DFT results

r2SCAN predicts that V_Cd–V_Te in cadmium telluride (CdTe) (most favourable atomic arrangement for each defect charge) (remark: not checked against measurements) has a lowest eigenvalue of the elastic dipole tensor in charge state 0 (positive for lattice expansion) of -1.9 eV, a middle principal value of the elastic dipole tensor P_ij at q = 0 (positive = expands the crystal) of -0.7 eV and a largest eigenvalue of the defect force-dipole tensor at charge 0 (positive when the defect expands the lattice) of -0.7 eV.
DD-r2SCAN gives Pt_Sn in rutile tin dioxide (P4₂/mnm) (most favourable atomic arrangement for each defect charge) (remark: not checked against measurements) a lowest eigenvalue of the elastic dipole tensor in charge state 0 (positive for lattice expansion) of -5.7 eV, a middle principal value of the elastic dipole tensor P_ij at q = 0 (positive = expands the crystal) of -4.7 eV and a largest eigenvalue of the defect force-dipole tensor at charge 0 (positive when the defect expands the lattice) of -4.3 eV.
r2SCAN predicts that Hf_Al–Y_Al in corundum (alumina) (most favourable atomic arrangement for each defect charge) (remark: not checked against measurements) has a lowest diagonal component of the elastic dipole tensor in its principal axes, for charge state -1 and a Fermi level at the valence band edge (positive if it swells the crystal) of 35.3 eV, an intermediate principal double-force moment of the defect (elastic dipole, positive = expansive), charge -1, Fermi level at the top of the valence band of 45.6 eV and a largest eigenvalue of the defect force-dipole tensor at charge -1, with the Fermi level at the valence band edge (positive when the defect expands the lattice) of 56.9 eV.
HSE06 predicts that Si_Ga–Zn_Ga in beta-gallium oxide (most favourable atomic arrangement for each defect charge) (remark: the supercell may bias an open shell's anisotropy; not checked against measurements) has a lowest diagonal component of the elastic dipole tensor in its principal axes, for charge state +1 and a Fermi level at the valence band edge (positive if it swells the crystal) of -5.0 eV, an intermediate principal double-force moment of the defect (elastic dipole, positive = expansive), charge +1, Fermi level at the top of the valence band of -0.3 eV and a largest eigenvalue of the defect force-dipole tensor at charge +1, with the Fermi level at the valence band edge (positive when the defect expands the lattice) of 2.1 eV.
HSE06 gives Oᵢ in fluorite calcium fluoride (in the lowest-energy configuration along its migration path) (remark: a rival form or path lies close; not checked against measurements) a lowest eigenvalue of the elastic dipole tensor in charge state 0 (positive for lattice expansion) of 3.3 eV, a middle principal value of the elastic dipole tensor P_ij at q = 0 (positive = expands the crystal) of 5.7 eV and a largest eigenvalue of the defect force-dipole tensor at charge 0 (positive when the defect expands the lattice) of 5.7 eV.
DD-r2SCAN predicts that C on Si's site next to Ge on Si's site in alpha-quartz SiO2 (P3221) (in its lowest form at each charge) (remark: the supercell may bias an open shell's anisotropy; not checked against measurements) has a lowest diagonal component of the elastic dipole tensor in its principal axes, for charge state +1 and a Fermi level at the valence band edge (positive if it swells the crystal) of -6.2 eV, an intermediate principal double-force moment of the defect (elastic dipole, positive = expansive), charge +1, Fermi level at the top of the valence band of -5.1 eV and a largest eigenvalue of the defect force-dipole tensor at charge +1, with the Fermi level at the valence band edge (positive when the defect expands the lattice) of 2.3 eV.
r2SCAN predicts that Mg on C's site next to interstitial H in C (Fd-3m) (in its lowest form at each charge) has a lowest eigenvalue of the elastic dipole tensor in charge state 0 (positive for lattice expansion) of 26.0 eV, a middle principal value of the elastic dipole tensor P_ij at q = 0 (positive = expands the crystal) of 39.9 eV and a largest eigenvalue of the defect force-dipole tensor at charge 0 (positive when the defect expands the lattice) of 43.7 eV.
PBEsol predicts that Te_As–V_As in gallium arsenide (GaAs) (in the lowest-energy configuration along its migration path) (remark: a rival form or path lies close; the same calculation in r2SCAN missed its lab check) has a lowest diagonal component of the elastic dipole tensor in its principal axes, for charge state -2 and a Fermi level at the valence band edge (positive if it swells the crystal) of -10.0 eV, an intermediate principal double-force moment of the defect (elastic dipole, positive = expansive), charge -2, Fermi level at the top of the valence band of 1.5 eV and a largest eigenvalue of the defect force-dipole tensor at charge -2, with the Fermi level at the valence band edge (positive when the defect expands the lattice) of 2.2 eV.
HSE06 gives Cd_Ga–Mg_Ga in gallium phosphide (GaP) (most favourable atomic arrangement for each defect charge) (remark: not checked against measurements) a lowest diagonal component of the elastic dipole tensor in its principal axes, for charge state -1 and a Fermi level at the valence band edge (positive if it swells the crystal) of 3.2 eV, an intermediate principal double-force moment of the defect (elastic dipole, positive = expansive), charge -1, Fermi level at the top of the valence band of 11.3 eV and a largest eigenvalue of the defect force-dipole tensor at charge -1, with the Fermi level at the valence band edge (positive when the defect expands the lattice) of 11.8 eV.
r2SCAN gives O_C–Ti_Si in 4H-silicon carbide (most favourable atomic arrangement for each defect charge) (remark: not checked against measurements) a lowest diagonal component of the elastic dipole tensor in its principal axes, for charge state +2 and a Fermi level at the valence band edge (positive if it swells the crystal) of -6.6 eV, an intermediate principal double-force moment of the defect (elastic dipole, positive = expansive), charge +2, Fermi level at the top of the valence band of 6.0 eV and a largest eigenvalue of the defect force-dipole tensor at charge +2, with the Fermi level at the valence band edge (positive when the defect expands the lattice) of 13.2 eV.
r2SCAN predicts that B on Ga's site next to interstitial Ga in wurtzite GaN (P63mc) (in its lowest form at each charge) (remark: not checked against measurements) has a lowest eigenvalue of the elastic dipole tensor in charge state 0 (positive for lattice expansion) of 16.2 eV, a middle principal value of the elastic dipole tensor P_ij at q = 0 (positive = expands the crystal) of 18.6 eV and a largest eigenvalue of the defect force-dipole tensor at charge 0 (positive when the defect expands the lattice) of 23.3 eV.
HSE06 gives As_Ge–V_Ge in germanium (Ge) (most favourable atomic arrangement for each defect charge) (remark: the spin is unsure) a lowest diagonal component of the elastic dipole tensor in its principal axes, for charge state -1 and a Fermi level at the valence band edge (positive if it swells the crystal) of -10.6 eV, an intermediate principal double-force moment of the defect (elastic dipole, positive = expansive), charge -1, Fermi level at the top of the valence band of -10.6 eV and a largest eigenvalue of the defect force-dipole tensor at charge -1, with the Fermi level at the valence band edge (positive when the defect expands the lattice) of -1.0 eV.
DD-r2SCAN predicts that Hf_La–V_La in A-lanthanum oxide (most favourable atomic arrangement for each defect charge) (remark: the supercell may bias an open shell's anisotropy; not checked against measurements) has a lowest diagonal component of the elastic dipole tensor in its principal axes, for charge state -3 and a Fermi level at the valence band edge (positive if it swells the crystal) of -0.1 eV, an intermediate principal double-force moment of the defect (elastic dipole, positive = expansive), charge -3, Fermi level at the top of the valence band of 7.3 eV and a largest eigenvalue of the defect force-dipole tensor at charge -3, with the Fermi level at the valence band edge (positive when the defect expands the lattice) of 8.4 eV.
DD-r2SCAN gives Fe_Ga in CuAu-I ordered InGaAs₂ (P-4m2) (ordered phase of the alloy, minimum-energy defect configuration at each q) (remark: not checked against measurements) a lowest eigenvalue of the elastic dipole tensor in charge state 0 (positive for lattice expansion) of -0.9 eV, a middle principal value of the elastic dipole tensor P_ij at q = 0 (positive = expands the crystal) of -0.2 eV and a largest eigenvalue of the defect force-dipole tensor at charge 0 (positive when the defect expands the lattice) of -0.2 eV.
DD-r2SCAN gives Ga_Zr–Fᵢ in baddeleyite (zirconia) (most favourable atomic arrangement for each defect charge) (remark: not checked against measurements) a lowest diagonal component of the elastic dipole tensor in its principal axes, for charge state -2 and a Fermi level at the valence band edge (positive if it swells the crystal) of -8.1 eV, an intermediate principal double-force moment of the defect (elastic dipole, positive = expansive), charge -2, Fermi level at the top of the valence band of -4.0 eV and a largest eigenvalue of the defect force-dipole tensor at charge -2, with the Fermi level at the valence band edge (positive when the defect expands the lattice) of 7.0 eV.
r2SCAN gives N_O–V_La in rhombohedral perovskite lanthanum aluminate (most favourable atomic arrangement for each defect charge) (remark: rough, as the host's stress is far from linear; the supercell may bias an open shell's anisotropy; not checked against measurements) a lowest diagonal component of the elastic dipole tensor in its principal axes, for charge state -3 and a Fermi level at the valence band edge (positive if it swells the crystal) of -1.3 eV, an intermediate principal double-force moment of the defect (elastic dipole, positive = expansive), charge -3, Fermi level at the top of the valence band of 3.9 eV and a largest eigenvalue of the defect force-dipole tensor at charge -3, with the Fermi level at the valence band edge (positive when the defect expands the lattice) of 7.2 eV.
HSE06 gives Be_Al–Be_Al in aluminum nitride (AlN) (most favourable atomic arrangement for each defect charge) (remark: the pair may not be bound; not checked against measurements) a lowest diagonal component of the elastic dipole tensor in its principal axes, for charge state -2 and a Fermi level at the valence band edge (positive if it swells the crystal) of -21.5 eV, an intermediate principal double-force moment of the defect (elastic dipole, positive = expansive), charge -2, Fermi level at the top of the valence band of -2.8 eV and a largest eigenvalue of the defect force-dipole tensor at charge -2, with the Fermi level at the valence band edge (positive when the defect expands the lattice) of -2.0 eV.
HSE06 gives C_N–V_N in sinoite (disilicon dinitride oxide) (in the lowest-energy configuration along its migration path) (remark: a rival form or path lies close; not checked against measurements) a lowest eigenvalue of the elastic dipole tensor in charge state 0 (positive for lattice expansion) of -6.0 eV, a middle principal value of the elastic dipole tensor P_ij at q = 0 (positive = expands the crystal) of 1.4 eV and a largest eigenvalue of the defect force-dipole tensor at charge 0 (positive when the defect expands the lattice) of 8.7 eV.
DD-r2SCAN predicts that Y_Zr–Y_Zr in HZO (HfZrO₄) (Pc) (ordered phase of the alloy, minimum-energy defect configuration at each q) (remark: not checked against measurements) has a lowest eigenvalue of the elastic dipole tensor in charge state 0 (positive for lattice expansion) of 11.6 eV, a middle principal value of the elastic dipole tensor P_ij at q = 0 (positive = expands the crystal) of 27.9 eV and a largest eigenvalue of the defect force-dipole tensor at charge 0 (positive when the defect expands the lattice) of 32.6 eV.
HSE06 gives Mg_Hf–Y_Hf in o-hafnium oxide (Pca2₁) (most favourable atomic arrangement for each defect charge) (remark: the supercell may bias an open shell's anisotropy; not checked against measurements) a lowest eigenvalue of the elastic dipole tensor in charge state 0 (positive for lattice expansion) of -0.3 eV, a middle principal value of the elastic dipole tensor P_ij at q = 0 (positive = expands the crystal) of 13.6 eV and a largest eigenvalue of the defect force-dipole tensor at charge 0 (positive when the defect expands the lattice) of 20.5 eV.
HSE06 predicts that Ge_In–N_O in cubic indium oxide (most favourable atomic arrangement for each defect charge) (remark: not checked against measurements) has a lowest eigenvalue of the elastic dipole tensor in charge state 0 (positive for lattice expansion) of -10.7 eV, a middle principal value of the elastic dipole tensor P_ij at q = 0 (positive = expands the crystal) of -10.3 eV and a largest eigenvalue of the defect force-dipole tensor at charge 0 (positive when the defect expands the lattice) of -7.3 eV.
HSE06 gives Ti_Hf–Hᵢ in hafnon (hafnium silicate) (most favourable atomic arrangement for each defect charge) (remark: not checked against measurements) a lowest diagonal component of the elastic dipole tensor in its principal axes, for charge state +1 and a Fermi level at the valence band edge (positive if it swells the crystal) of -10.5 eV, an intermediate principal double-force moment of the defect (elastic dipole, positive = expansive), charge +1, Fermi level at the top of the valence band of -5.9 eV and a largest eigenvalue of the defect force-dipole tensor at charge +1, with the Fermi level at the valence band edge (positive when the defect expands the lattice) of -1.9 eV.
RPBE gives Au_Al–V_Al in aluminum (Al) (in the lowest-energy configuration along its migration path) (remark: a rival form or path lies close; the same calculation in PBEsol missed its lab check) a lowest principal value of the force dipole tensor (positive when it dilates the crystal) of -3.3 eV, a P_2, elastic dipole tensor eigenvalue with P_1 ≤ P_2 ≤ P_3 (positive for expansion) of -2.1 eV and a P_1 (elastic dipole principal values ordered P_1 ≥ P_2 ≥ P_3, positive for dilatation of the crystal) of -1.9 eV.
HSE06 predicts that Al on Ge's site next to a vacancy of O in rutile GeO2 (P42/mnm) (in its lowest form at each charge) (remark: not checked against measurements) has a lowest diagonal component of the elastic dipole tensor in its principal axes, for charge state +1 and a Fermi level at the valence band edge (positive if it swells the crystal) of -5.5 eV, an intermediate principal double-force moment of the defect (elastic dipole, positive = expansive), charge +1, Fermi level at the top of the valence band of 3.2 eV and a largest eigenvalue of the defect force-dipole tensor at charge +1, with the Fermi level at the valence band edge (positive when the defect expands the lattice) of 9.4 eV.